First-principles data

compound & space group & theory & remark & result \\
\hline
tetragonal Tl$_5$Hg$_2$I$_4$Br$_5$ & I4/mcm, #140 & r²SCAN+rVV10 & - & ⟨V$_{Bader}$⟩(Tl) 30.4 Å^3; ⟨V$_{Bader}$⟩(Hg) 25.2 Å^3; ⟨V$_{Bader}$⟩(I) 45.7 Å^3; ⟨V$_{Bader}$⟩(Br) 33.2 Å^3 \\
orthorhombic InGa$_4$I$_5$ & Immm, #71 & HSE06 & - & theoretical direct gap E$_g$^dir 1.63 eV; theoretical fundamental gap including spin–orbit effects 1.52 eV; theoretical smallest direct gap including spin–orbit coupling (SOC) 1.58 eV \\
orthorhombic LuCoH$_3$ & Cmcm, #63 & r2SCAN & - & first-neighbor distance r(Co–H) 1.57 Å; first-neighbor distance r(Lu–H) 2.20 Å \\
monoclinic Ni$_4$RuPt$_3$ & C2/m, #12 & r2SCAN & metallic, and in good metals electrons carry most of the heat & bulk-to-shear modulus ratio 2.45; longitudinal acoustic velocity 4.85 km s⁻¹; S-wave velocity V$_S$ 2.49 km s⁻¹; average acoustic velocity 2.79 km s⁻¹; θ$_{Debye}$ 354 K; minimum lattice contribution to the thermal conductivity 0.99 W m⁻¹ K⁻¹ \\
orthorhombic SrMg$_4$Ir & Pmma, #51 & r2SCAN & - & reflectivity for light of wavelength 450 nm 53 %; reflectivity for light of wavelength 550 nm 57 %; reflectivity for light of wavelength 633 nm 64 %; reflectivity for light of wavelength 650 nm 65 % \\
triclinic Fe$_{13}$O$_{15}$ & P$\bar{1}$, #2 & r²SCAN+U & - & m$_e$* 36.00 m₀ \\
monoclinic ZnFeGe$_2$O$_6$ & C2/c, #15 & r²SCAN+U & - & elastic shear modulus 50.7 GPa; Young's modulus E 132 GPa; Poisson's ratio 0.30; ρ 5.32 g/cm3; K 97.6 GPa; universal anisotropy index A^U 1.2 \\
monoclinic Mo$_2$Pt & C2/m, #12 & r2SCAN & - & Mo 4d partial density of states at the Fermi level per eV per Mo atom 0.70; Pt 5d partial density of states at the Fermi level per eV per Pt atom 0.24 \\
cubic SrCrAmNbO$_6$ & F$\bar{4}$3m, #216 & HSE06 & - & theoretical direct gap E$_g$^dir 0.51 eV \\
BaCa2MgTe4 & Cmcm & r²SCAN+rVV10 & - & ⟨V$_{Bader}$⟩(Ba) 29.8 Å^3; ⟨V$_{Bader}$⟩(Ca) 15.0 Å^3; ⟨V$_{Bader}$⟩(Mg) 6.9 Å^3; ⟨V$_{Bader}$⟩(Te) 51.8 Å^3 \\
tetragonal ErNi2Si2 & I4/mmm, tetragonal & r2SCAN & - & ⟨V$_{Bader}$⟩(Er) 14.7 Å^3; ⟨V$_{Bader}$⟩(Ni) 13.7 Å^3; ⟨V$_{Bader}$⟩(Si) 15.2 Å^3 \\
tetragonal LaGa$_2$Al$_2$ & I4/mmm, #139 & r2SCAN & - & unscreened Drude plasma energy 5.24 eV; lowest of the three principal unscreened plasma energies 4.79 eV; lowest bulk plasmon energy 13.70 eV; plasmonic figure of merit −ε′/ε″ at 633 nm 0.20; solar absorptance of an opaque sample 37 %; VLT (10 nm film) 19 % \\
MgAlSi & Pnma & r2SCAN & - & elastic shear modulus 36.1 GPa; Young's modulus E 93.1 GPa; Poisson's ratio 0.29; ρ 2.51 g/cm3; K 73.9 GPa; universal anisotropy index A^U 0.27 \\
rhombohedral HfZnPN & R$\bar{3}$m, #166 & r²SCAN with spin–orbit coupling & - & VB spin splitting 0.00 meV; k-linear spin-splitting coefficient of the valence band 0.00 eV Å; spin splitting of the conduction band 0.00 meV; spin-splitting strength α in the conduction band 0.00 eV Å \\
trigonal NaAgPuCl$_6$ & P$\bar{3}$1c, #163 & HSE06 & - & theoretical direct gap E$_g$^dir 2.04 eV \\
rhombohedral IrPt$_2$Cu & R$\bar{3}$m, #166 & r2SCAN & - & reflectivity for light of wavelength 450 nm 70 %; reflectivity for light of wavelength 550 nm 71 %; reflectivity for light of wavelength 633 nm 74 %; reflectivity for light of wavelength 650 nm 75 % \\